With PBE0-D3(BJ), we obtain for the gas-phase reaction MoBr → Mo + Br a length of the Mo-Br bond to the dissociating ligand before dissociation of 2.434 Å, a total Wiberg-Mayer bond order to the dissociating ligand of 0.93, a relaxed force constant of the breaking bond of 180 N/m, a Bader fragment charge of the leaving ligand before dissociation of -0.58 e and a bond snapping energy (electronic, unrelaxed fragments) of 324 kJ mol⁻¹.